Computed values

Compound	Space group	Case	Theory	Remark	Result
H_i in a-In-Ga-Zn-O (In:Ga:Zn = 2:3:1)	-	sample #8, 174 atoms	HISS + transition-state theory with r²SCAN prefactors	a learned potential made the glass; the activation energy is too high, to judge by measurements	log₁₀(D₀ / cm² s⁻¹) for charge state +1, 100–400 °C -1.0
α-cristobalite SiO₂(101) with a single-silanol density of 4.9 nm⁻²	-	reaction O-AlEt2* + H2O2 → O-AlEt(OOH)* + C2H6 (co-reactant's ligand exchange; following O-H* + AlEt3 → O-AlEt2* + C2H6; the grafted Al is bonded to one O and one OH of the surface), 1.63 nm² surface cell	transition-state theory on HSE06-D3(BJ)//r²SCAN+rVV10	r2SCAN+rVV10 missed its lab check on barriers	lg(k/s⁻¹) for passage over the barrier from the adsorbed state at 300 °C 6.5; lg(k/s⁻¹) for passage over the barrier from the adsorbed state at 400 °C 7.4
interstitial Cl in amorphous Ga-Zn oxide (Ga:Zn = 5:1)	-	Fermi level at the conduction band minimum, against ½Cl2	DD-PBE0	a learned potential made the glass; not checked against measurements	σ(E_f) over sites, q = -1 0.24 eV
a-BN with sp² hybridization	-	reaction B-N + HCl → B-Cl + H-N of one molecule with one B-N bond, single 1.44 Å bond chosen for a low TS, attacked B in BN_3 coordination, leaving N in NB_3 coordination with angles of 106° and 112° to the bond, before the molecule comes	r²SCAN+rVV10	the glass is a bond-switching model	Bader charge on the attacked B atom 2.26 e; Bader charge on the leaving N atom -2.25 e
InP	-	Be(In)-V(P) pair, most favourable atomic arrangement for each defect charge	DD-r²SCAN	-	lowest principal elastic dipole moment at charge +2 and EF = Ev (positive sign: defect expands the lattice) 0.3 eV; elastic dipole tensor, middle principal component, q = +2, EF at VBM, positive if the defect expands the lattice 0.3 eV; highest principal component of the elastic dipole tensor, P_max (charge state +2, Fermi level at the valence band maximum, positive for expansion of the host) 4.2 eV
C substituting for Si close to the interface between SiO₂ and 4H-SiC(112̄0)	-	in 4H-SiC at 0.9 Å from interface 1, a (3C, 1O)-coordinated site	hybrid DFT (HSE06)	one site in one model	total spin magnetization in charge state -2 0.00 μ_B; nearest-neighbour distance of the C atom (C–C), q = -2 1.567 Å; atomic charge of C in the intrinsic atomic orbital basis, charge state -2 -0.26 e
Ti substituting for Ni at the Σ3 (111)[1-10] symmetric tilt grain boundary in CsCl-type NiAl	-	1.76 solute atoms per nm²	LAK + Landauer transport	the same calculation in r2SCAN missed its lab check on pure metals' clean boundaries; may not be converged	increase in resistance-area product over the clean boundary 0.532 fΩ m²; Sharvin-corrected specific resistance 1.25 fΩ m²; average probability of electron reflection 57.4 %; Landauer conductance per unit cross-sectional area 0.4593 ×10¹⁵ S/m²
single Sc impurity on a subsurface Co site 4.0 Å deep in ferromagnetic Co(0001)	-	-	r²SCAN+rVV10 on rescaled rev-vdW-DF2 geometries	the same calculation in rev-vdW-DF2 missed its lab check on pure metals	substitution energy of Sc for Co relative to solid Sc and ferromagnetic bulk Co 0.55 eV
SiMe3Cl adsorbed on Si(111), with one OH on each top Si atom	-	molecularly adsorbed at 0.87 per nm²	r²SCAN+rVV10	an idealized termination	closest H···Cl hydrogen-bonding contact, surface O-H as donor 2.40 Å; largest-magnitude change in Si-Cl bond length on adsorption (signed) 0.019 Å
wurtzite BeO	-	B(Be)-B(Be) pair, most favourable atomic arrangement for each defect charge	DFT (r2SCAN)	the pair may not be bound; its two charges lie on unlike sites or axes; not checked against measurements	trap level Et − Ev (0/2+) 5.21 eV; pressure coefficient of ε(+2/0) − EV 18 meV/GPa; pressure coefficient of the (+2/0) transition level relative to the conduction band, as depth below the CBM 31 meV/GPa
intermediate of the gas-phase abstraction NiCl2 + GeH3 → NiCl + GeH3Cl	-	multiplicity 2, with the old bond retained and the new bond formed	PBE0-D3(BJ)//ωB97X-D3(BJ)	not checked against measurements	relative enthalpy at 298 K (vs. separated reactants) -151.3 kJ/mol
amorphous In₂O₃ (a-In₂O₃)	-	O atom (bonded to 3 In at 2.04 to 2.11 Å) (the lower in coupling of 2 such), defect-free quenched configuration #5	DFT (r2SCAN)	such values missed their lab check; a learned potential made the glass	¹⁷O quadrupolar coupling constant C_Q 4.93 MHz; asymmetry parameter η of the electric field gradient tensor 0.76
initially bare MgO(100), with O replaced by 2 F at 2.8 per nm²	-	recoil ejection of F from the surface, F atom 2.01 Å below the topmost atom, with 4 F-Mg bonds to the surface, 17.41 eV recoil along the outward surface normal, 1.41 nm² cell, 0 K, single trajectory	r²SCAN molecular dynamics	-	out-of-plane kinetic energy of the fluorine atom at 37.01 fs 4.61 eV; out-of-plane kinetic energy of the fluorine atom at 44.47 fs 3.94 eV; out-of-plane kinetic energy of the fluorine atom at 53.44 fs 3.45 eV; out-of-plane kinetic energy of the fluorine atom at 61.58 fs 3.20 eV
reaction Rh(hfac)(CO)2* → Rh(CO)2* + hfac* on Rh(111) precovered with 2.5 I per nm²	-	1.57 nm² cell, hfac: hexafluoroacetylacetonate	optB88-vdW//rev-vdW-DF2	the same calculation in rev-vdW-DF2 missed its lab check on clean surfaces' barriers; a ligand is bound by another atom than usual; the barrier may be too high, as the path starts above the reactants' lowest state	reverse activation barrier from the separately adsorbed products 0.98 eV
a-In–Ga–Zn–O with cation ratio In:Ga:Zn = 4:1:1	-	O atom (bonded to 3 In and 1 Zn; 3.56 Å from the defect) at interstitial H (charge +1; as a hydroxyl; nearest metals Ga at 2.7 Å, In at 2.7 Å, In at 2.8 Å, In at 2.9 Å and In at 3.0 Å)	DFT (r2SCAN)	such values missed their lab check; a learned potential made the glass; includes a lasting rearrangement of the glass	¹⁷O quadrupolar coupling constant C_Q -2.04 MHz; asymmetry parameter η of the electric field gradient tensor 0.27
Ni interstitial in a-Al₂SiO₅	-	EF − E_VBM = Eg/2	DFT (r2SCAN)	not checked against measurements; a learned potential made the glass	energetically favoured charge state 1 e
aqueous oxidation of the Si-Si bond of SiF-Si across the dimer of a nine-atom cage cut from Si(100) and capped with H (a cluster model of silicon) by HO2⁻	-	microsolvated by 3 additional H2O, c(etchant) = 1 mol/L, oxidation in multiple steps	LC-ωPBE-D3(BJ)/SMD//B3LYP-D4	this method missed its lab check; no saddle was found, so a constrained structure stands in for it	Gibbs free energy of the first transition state (Si-O bond formation) relative to the separated reactants at 25 °C 28.8 kJ/mol
extra C atom at an interstitial site near the amorphous HfO₂/amorphous InGaZn₄O₇ interface	-	1.1 Å into the amorphous InGaZn4O7 from interface 2, bonded to 3 O at charge +4, bonded to 1 In + 2 O at charge 0, Fermi level at the VBM of amorphous InGaZn4O7, against graphite	DFT (r2SCAN)	one site in one model; its depth differs with its charge; not checked against measurements	ΔHf (q = +3) -2.53 eV; ΔHf (q = +2) -1.31 eV
AlSb	F4̄3m, #216	Sb vacancy at the Sb-core 30° Shockley partial, Burgers vector 1/6⟨112⟩, line along ⟨110⟩, glide plane (111), core structure: glide set, with its core atoms paired along the line, one defect per 17.5 Å of line	DFT (r2SCAN)	this method missed its lab check in Si; includes the potential of a charged line, which depends on the cell	defect–dislocation binding energy for q = -1, positive for attraction 1.80 eV; defect–dislocation binding energy for q = +1, positive for attraction 1.15 eV
Au	Fm3̄m, #225	F_i at the 1/2⟨110⟩ 60° dislocation, slip vector 1/2⟨110⟩ on (111), line sense along ⟨110⟩, one defect per 8.7 Å of dislocation length	RPBE on PBEsol geometries	the same calculation in r2SCAN missed its lab check in other metals	binding energy to the dislocation (positive = attractive) 0.83 eV
bare Ti(0001) surface	-	ordered monolayer of the amine C12H27N (R-NH2 → RNH2*, R = dodecyl), 2-molecule cell, 5.39 molecules/nm²	rev-vdW-DF2	r2SCAN+rVV10's magnetism here may be an artefact; without spin, though the layer may be magnetic	N_gauche in the tails 0 per cell; mean number of adsorbate–substrate bonds 1 per molecule; mean d(N_mol–Ti_surf) 2.27 Å
Re single atom on a free-standing 1H-WSe₂ monolayer with a single O-for-Se substitution in the top Se layer	-	-	HSE06+rVV10 on r²SCAN+rVV10 geometries	not checked against measurements; a trap on the path costs more to leave; leaving the opening costs more	Eb(bottom→top) through the sheet, referenced to the landing site 1.10 eV
amorphous indium gallium oxide with an atomic In:Ga ratio of 1:5	-	O atom (bonded to 3 Ga; to 4 Ga without the defect; 3.03 Å from the defect) at an O vacancy (charge +2; the missing O was bonded to 3 Ga; nearest metals Ga at 2.1 Å, Ga at 2.5 Å, Ga at 2.8 Å, Ga at 3.1 Å and Ga at 3.2 Å)	DFT (r2SCAN)	such values missed their lab check; a learned potential made the glass	¹⁷O quadrupolar coupling constant C_Q 3.86 MHz; asymmetry parameter η of the electric field gradient tensor 0.58
otherwise clean AlAs(110)	-	reaction AsH3(g) + CH3* → AsH2* + CH4(g) (exchange with a surface group; the molecule's H atom bonds to the surface group's C atom, and the rest of the molecule stays on the surface) at a surface Al atom, a neighbouring As bears H, 1.36 nm² cell	transition-state theory on HSE06-D3(BJ)//r²SCAN+rVV10	not checked against measurements	lg(r/s⁻¹) per free surface site, gas → TS, 1 Torr, 400 °C 2.5; lg(r/s⁻¹) per free surface site, gas → TS, 1 Torr, 550 °C 2.3; lg(r/s⁻¹) per free surface site, gas → TS, 1 Torr, 700 °C 2.3; common logarithm of the rate constant in s⁻¹ for the adsorbed reactant to cross the barrier at 400 °C 5.0; common logarithm of the rate constant in s⁻¹ for the adsorbed reactant to cross the barrier at 550 °C 6.2; common logarithm of the rate constant in s⁻¹ for the adsorbed reactant to cross the barrier at 700 °C 7.0